Computed values

When CaZn(CO3)2 (R-3) is measured, the density is 3.445 g/cm³ (minrecordite, calculated from measured cell, X-ray density). When CaZn(CO3)2 (R-3) is calculated with r2SCAN+rVV10, the density is 3.54 g/cm³, the energy above competing phases is 6 meV/atom and the cohesive energy is 5.69 eV/atom.
When ordered Ga$_{0.75}$Al$_{0.25}$N (Pm, no. 6) is calculated with a photovoltaic cell's simulation (drift-diffusion, with HSE06's gap and AMSET on r2SCAN's bands), the cell efficiency under the laser at 405 nm is 0.00 %.